crystal	symmetry	case	theory	remark	result
Langmuir–Hinshelwood step ZnCl(a) + H(a) → Zn(a) + HCl(a) on the (0001) face of Ru	-	-	rev-vdW-DF2	this method puts whole depositions too far uphill	reaction energy (each species adsorbed separately) 1.37 eV
amorphous Al2O3 with 7.2 OH per nm²	-	reaction OH* + PhPO3H2 → C6H6O3P* + H2O (PhPO3H2 = phenylphosphonic acid), 1.11 nm² cell	r²SCAN+rVV10	this method missed its lab check on barriers; includes a surface proton's move; one patch of a glass that a learned potential made; the slab has a lower form	activation barrier (from the adsorbed state) 0.46 eV
rhombohedral Sb2Te3	No. 166	point defect Si(i), dopant-favourable growth limit, μ_Si − μ_Si(elemental) = -0.02 eV	r²SCAN+rVV10 with HSE06 band edges	an unsure finite-size correction; a lower state may be missing; not checked against measurements	formation energy with Fermi level at valence band top (charge +4) 1.25 eV; formation energy with Fermi level at valence band top (charge +3) 1.43 eV; formation energy with Fermi level at valence band top (charge +2) 1.21 eV; formation energy with Fermi level in mid gap 1.64 eV
GaN	-	point defect N(Ga), total spin moment of 1 μB in the -1 charge state and 2 μB in the -2 charge state	HSE06 + one-dimensional multiphonon theory	the spin is unsure; from an extrapolated curve; other routes probably dominate; such values missed their lab check badly, and real capture can be far faster	direct multiphonon capture cross-section at 300 K (hole capture at charge -2) 2.4e-23 cm²; direct multiphonon capture cross-section at 150 K (hole capture at charge -2) 8.3e-24 cm²; direct multiphonon capture cross-section at 450 K (hole capture at charge -2) 1.8e-22 cm²; direct multiphonon capture coefficient at 300 K (hole capture at charge -2) 2.5e-16 cm³/s; activation energy of the capture cross-section near 300 K (hole capture at charge -2) 0.09 eV
amorphous In-Ga-Zn oxide (In:Ga:Zn = 2:1:2)	-	O atom (bonded to 3 In and 1 Zn; 2.26 Å from the defect) at an O vacancy holding one H (charge -1; as H on metal; the missing O was bonded to 3 In and 1 Ga; nearest metals Ga at 1.6 Å, In at 2.2 Å, In at 2.4 Å, In at 2.5 Å and Ga at 3.4 Å)	LAK on r²SCAN geometries	such values missed their lab check; a learned potential made the glass; it may ionize in a larger cell; metals trap two of the electrons, and in HSE06 such forms are almost never as stable as charge +1; includes a lasting rearrangement of the glass	quadrupole coupling C_Q of ¹⁷O 2.99 MHz
gas-phase electron-impact dissociative ionization IrOBr3 + e⁻ → Br⁺ + IrOBr2 + 2e⁻	-	-	CCSD(T)//ωB97X-D3(BJ)	not checked against measurements; some of this molecule's thresholds have a large triples correction	thermochemical threshold energy at 0 K 13.44 eV
first transition state in the aqueous cleavage of the Si-N bond of Si(NH2)F2-NH2 (a cluster model of silicon nitride) by F⁻	-	3 further explicit waters, etchant at 1 mol/L, associative path; at this point: Si-O forms	B3LYP-D4/C-PCM	-	Si-N distance (bond to the leaving group) 1.680 Å; magnitude of the imaginary frequency 115 cm-1; Si-O distance (forming bond) 2.889 Å; angle between the forming bond and the bond to the leaving group 78 degrees
isolated Al⁰–S⁰ atom pair	-	stationary S atom bombarded by Al at the stated lab energy, classical treatment, repulsive wall only, lowest state found	scalar-relativistic r²SCAN	not checked against measurements	nuclear stopping cross section (at 184 eV) 261 eV Å²; nuclear stopping cross section (at 552 eV) 413 eV Å²; nuclear stopping cross section (at 1842 eV) 637 eV Å²; nuclear stopping cross section (at 5525 eV) 767 eV Å²
bare anatase TiO2(101)	-	ordered monolayer of the thiol C11H24S (R-SH → RS* + H*, R = undecyl, H* on a surface anion), 5.17 molecules per nm², 2 per cell	r²SCAN+rVV10 on rev-vdW-DF2 geometries	not checked against measurements; protons moved, so the layer isn't quite the equation's product	reaction energy per molecule (from the uncoated surface and the gas, negative if favourable) -1.73 eV
a regular O atom near the interface of amorphous HfO2 on amorphous In2O3	-	1.0 Å into the amorphous HfO2 from interface 1, total charge +1, reaction: O-H → H on another O, sought towards the channel's middle	HSE06 + transition-state theory with a kT/h prefactor	one path at one site in one model; not checked against measurements	log10 of the zero-point-corrected reverse rate per second (at 125 °C) 7.1; log10 of the zero-point-corrected reverse rate per second (at 400 °C) 9.7
the reaction CCHCHCCCHO* + O* → CCHCHCCCO* + OH* on Ir(211)	-	-	harmonic transition-state theory on RPBE//rev-vdW-DF2	-	log10 of the forward rate constant in s⁻¹ (200 °C, per site at unit coverages) -4.2; log10 of the forward rate constant in s⁻¹ (300 °C, per site at unit coverages) -1.2; log10 of the forward rate constant in s⁻¹ (400 °C, per site at unit coverages) 1.0; log10 of the backward rate constant in s⁻¹ (300 °C, per site at unit coverages) -2.2
Si–O scission (cluster: Si(CH3)(OH)2-OSiH3, model for: low-k OSG, etchant: NH3, solvent: water)	-	1 M etchant, 3 more waters treated explicitly, associative channel	PBE0-D3(BJ)/SMD//B3LYP-D4	this method missed its lab check	Gibbs energy barrier at 25 °C (largest rise from the reactants or any minimum reached first) 106.2 kJ/mol; log10 of the Eyring rate per bond in s⁻¹ (25 °C, 1 mol/L of etchant) -5.8
Si(100)-(2×1) with H-Si-Si-H surface dimers (one H per dimer atom)	-	tetrakis(dimethylamido)hafnium adsorbed on a full inhibitor layer of butylphosphonic acid (bound by BuPO3H2 + H* → PC4H10O3* + H2; 5.1 per nm²), less one molecule per cell,, A = 1.18 nm² per cell	transition-state theory on optB88-vdW//r²SCAN+rVV10	not checked against measurements; with estimated vibrations	log10 of the rate constant of molecular desorption in s⁻¹ (150 °C) 8.8; log10 of the rate constant of molecular desorption in s⁻¹ (250 °C) 10.8; log10 of the rate constant of molecular desorption in s⁻¹ (350 °C) 12.1
gas-phase dissociative electron attachment e⁻ + HfCl(NMe2)3 → Hf(NMe2)3 + Cl⁻	-	-	PBE0-D3(BJ)//ωB97X-D3(BJ)	not checked against measurements	thermochemical threshold energy at 0 K 2.08 eV
gaseous SeF	-	name: selenium monofluoride	ωB97X-D3(BJ)	-	zero-point energy 0.044 eV; harmonic wavenumber 714 cm-1
CHCCH* → CHC* + CH* on Rh(111)	-	-	optB88-vdW//rev-vdW-DF2	the same calculation in rev-vdW-DF2 missed its lab check	activation barrier from the adsorbed reactant 1.35 eV